| Formula | Space group | Functional | Electronic density of states near the Fermi level (within about 0.2 eV) [states/eV per atom] | Average vF [10⁵ m/s] |
|---|---|---|---|---|
| cubic TaRh | Pm-3m, #221 | HSE06 | 1.020 | 5.610 |